DFT results

We ran RPBE on cubic indium arsenide InAs in F-43m (stretched equally in all directions within (111), thickness unconstrained) and found that its average in-plane true stress at 0.8% biaxial strain is 0.75 GPa, its average in-plane true stress at 2% biaxial strain is 1.78 GPa, its average in-plane true stress at 4% biaxial strain is 3.28 GPa, its average in-plane true stress at 6% biaxial strain is 4.49 GPa, its average in-plane true stress at 8% biaxial strain is 5.45 GPa and its average in-plane true stress at 10% biaxial strain is 6.18 GPa.